Crystal & Case & Functional & Remark & Result \\
\hline
single gas-phase pair of neutral N and Rb atoms & lowest electronic state found, relative to the separated-atom limit & scalar-relativistic Hartree-Fock & not checked against measurements & interaction energy (0.45 Å apart) 768.7 eV; interaction energy (0.5 Å apart) 572.9 eV; interaction energy (0.6 Å apart) 338.3 eV; interaction energy (0.7 Å apart) 207.2 eV; interaction energy (0.8 Å apart) 126.2 eV; interaction energy (0.9 Å apart) 76.41 eV \\
interfacial Ta in the Cu(111)/N-TiN(111) coincidence interface (N-terminated TiN) & one solute atom per 0.66 nm², with TiN strained -2.4% and -2.4% to fit a 4:3 surface-cell match at 30° rotation & RPBE & the same calculation in r2SCAN missed its lab check; an idealized interface, with no sites tried inside the TiN; the two sides sheared, so it depends on the coverage & Rice-Wang change in the work of separation per solute atom (negative if embrittling) (solute on the TiN fracture surface) -0.24 eV \\
amorphous SiO2 with one OH group to six Si (modelled as Si36O75H6) & one HF molecule, at one cell's bottleneck, in a ring of 9 Si and 9 O atoms, centred 2.17 Å from the nearest atom of the undisturbed glass, closest contact H to O 1.73 Å & PBE0-D3(BJ) on r²SCAN+rVV10 geometries & not checked against measurements; the glass is a bond-switching model & barrier to permeation (highest point of the easiest path through the glass, relative to the free gas) -0.05 eV; barrier to diffusion (highest point of the easiest path through the glass, relative to the lowest site) 0.56 eV \\
GaN (wurtzite), Zn content 8.33% and Nb content 4.17% of cation sites & zero stress, one Ga$_{42}$Zn$_4$Nb$_2$N$_{48}$ special quasirandom structure (SQS) & r²SCAN+rVV10 & - & mean Bader charge of Ga 1.67 e; mean Bader charge of Zn 1.12 e; mean Bader charge of Nb 2.37 e; mean Bader charge of N -1.65 e \\